{"compound": "Ti3AlN2", "space_group": "P6_3/mmc", "system": "neutral vacant aluminum site, cell size N_atoms = 48", "method": "r2SCAN meta-GGA", "average nearest-neighbor outward relaxation at the defect site [Å]": -0.009, "maximum change in position of a host atom [Å]": 0.060}
{"compound": "BaH2I2O7", "space_group": "C2/c", "method": "GW (G₀W₀@r2SCAN)", "calculated largest gap near EF [eV]": 5.724, "calculated gap between the highest occupied and lowest unoccupied levels [eV]": 5.724}
{"compound": "Cu2HgSiSeTe3", "space_group": "Cm", "system": "indium-for-mercury substitution, sublattice concentration 1/4", "method": "r2SCAN+D4", "energy of substitution [eV]": 0.10}
{"compound": "(110) Sc2AgGa surface", "space_group": "P4/mmm", "system": "7.0 Å slab", "method": "DFT-LDA", "DOS within ~0.2 eV of EF [states/eV per atom]": 1.115}